Calculated properties

| formula | system | theory | shortest Cu-N distance from the solute [Å] | shortest Cu-Ti distance from the solute [Å] | Bader charge of the Cu solute [e] | Voronoi volume of the Cu solute [Å³] |
|---|---|---|---|---|---|---|
| Cu_Ti substitutional defect at the Σ5 (310)[001] STGB in B1-type TiN | most stable site, one solute atom per 0.57 nm² | DFT-r2SCAN | 2.07 | 2.82 | 0.61 | 12.4 |